Computed values

We ran DFT-PBE on the (100) face of CoPtGeSi in P2$_1$ (9.6 Å thin film) and found that its DOS near E$_F$ (about ±0.2 eV) is 0.554 states/eV per atom.

We ran DFT-PBEsol on the (11-20) surface of CoAg in P-6m2 (9.3 Å film) and found that its DOS near E$_F$ (about ±0.2 eV) is 1.185 states/eV per atom and its max. atomic spin moment m$_s$ is 1.789 μB.

We ran WC on the (001) face of B20 NiSi in P2$_1$3 (8.9 Å thin film) and found that its DOS near E$_F$ (about ±0.2 eV) is 0.316 states/eV per atom.

We ran DFT (LDA) on Ni in Fm-3m and found that its DOS near E$_F$ (about ±0.2 eV) is 1.772 states/eV per atom, its avg. Fermi velocity v$_F$ is 2.716 10⁵ m/s, its spin polarization around the Fermi energy is -79.66 % and its max. atomic spin moment m$_s$ is 0.645 μB. As measured, it has an ordered moment of 0.6 μB (fcc, for Ni, 0 K, neutron diffraction).

When the (101) face of BaIr$_2$P$_2$ in I4/mmm (7.5 Å thin film) is calculated with DFT-PBE, the DOS near E$_F$ (about ±0.2 eV) is 0.264 states/eV per atom.

When the (100) face of MgSc$_2$Ga$_2$ in P4/mbm (10.8 Å thin film) is calculated with DFT-PBEsol, the DOS near E$_F$ (about ±0.2 eV) is 0.924 states/eV per atom.

When the (010) face of TaNb$_2$WO$_8$ in Cmm2 (3.5 Å thin film) is calculated with DFT-PBEsol (remark: doubtful), the DOS near E$_F$ (about ±0.2 eV) is 0.413 states/eV per atom.

We ran revPBE on the (110) face of Ti$_2$AgIn in P4mm (4.6 Å thin film) and found that its DOS near E$_F$ (about ±0.2 eV) is 1.455 states/eV per atom.

When the (100) surface of LaSbTe in P4/nmm (6.6 Å film) is calculated with DFT-PBEsol (remark: doubtful), the DOS near E$_F$ (about ±0.2 eV) is 0.829 states/eV per atom.

When the (10$\bar{1}$0) face of hexagonal close-packed Ru (7.0 Å thin film) is calculated with PW91, the DOS near E$_F$ (about ±0.2 eV) is 1.384 states/eV per atom.

We ran DFT (LDA) on the (110) face of Mn$_2$ZnAl in P4/mmm (5.7 Å thin film) and found that its DOS near E$_F$ (about ±0.2 eV) is 0.847 states/eV per atom, its spin polarization around the Fermi energy is -43.46 % and its max. atomic spin moment m$_s$ is 3.085 μB.

When CaC2-type LaC$_2$ is calculated with r2SCAN+D3(BJ), the DOS near E$_F$ (about ±0.2 eV) is 0.312 states/eV per atom and the avg. Fermi velocity v$_F$ is 7.791 10⁵ m/s.

When the (0001) face of Fe$_3$Sn in P6$_3$/mmc (4.3 Å thin film) is calculated with DFT-PBEsol, the DOS near E$_F$ (about ±0.2 eV) is 1.116 states/eV per atom, the spin polarization around the Fermi energy is -68.70 % and the max. atomic spin moment m$_s$ is 2.433 μB.

We ran DFT-PBE on the (10$\bar{1}$0) face of W$_2$Ni$_3$Si Laves phase (8.2 Å thin film) and found that its DOS near E$_F$ (about ±0.2 eV) is 1.150 states/eV per atom.

We ran DFT-PBEsol on MnCuZn$_2$ in P4/mmm and found that its DOS near E$_F$ (about ±0.2 eV) is 0.499 states/eV per atom, its avg. Fermi velocity v$_F$ is 5.231 10⁵ m/s, its spin polarization around the Fermi energy is -33.86 % and its max. atomic spin moment m$_s$ is 2.834 μB.

When a (110)-cut slab of WGeSi (approx. thickness 9 Å, Pt instead of the outermost Ge) is calculated with DFT-PBEsol, the DOS near E$_F$ (about ±0.2 eV) is 0.658 states/eV per atom.

We ran DFT-PBE on the (100) face of YPd$_2$Sb$_2$ in P4/nmm (4.5 Å thin film) and found that its DOS near E$_F$ (about ±0.2 eV) is 0.369 states/eV per atom.

When the (110) face of Li$_2$AuSn in F$\bar{4}$3m (4.6 Å thin film) is calculated with DFT-PBEsol, the DOS near E$_F$ (about ±0.2 eV) is 0.393 states/eV per atom.

We ran optB88-vdW on the (010) surface of HfTa2C3 in Immm (4.5 Å film) and found that its DOS near E$_F$ (about ±0.2 eV) is 0.428 states/eV per atom.

We ran DFT-PBE on the (111) surface of Au in Fm-3m (14.1 Å film) and found that its DOS near E$_F$ (about ±0.2 eV) is 0.248 states/eV per atom.

We ran DFT (LDA) on the (100) face of Hf$_3$Si$_2$ in P4/mbm (3.5 Å thin film) and found that its DOS near E$_F$ (about ±0.2 eV) is 1.302 states/eV per atom.

When the (001) face of TaNb$_2$C$_3$ in Immm (14.3 Å thin film) is calculated with DFT-PBE, the DOS near E$_F$ (about ±0.2 eV) is 0.411 states/eV per atom.

We ran BLYP on SrAuSi$_3$ in I4mm and found that its DOS near E$_F$ (about ±0.2 eV) is 0.244 states/eV per atom.

We ran PBE+D3(BJ) on ZrSnSe2Te2 in P2/m and found that its DOS near E$_F$ (about ±0.2 eV) is 0.391 states/eV per atom.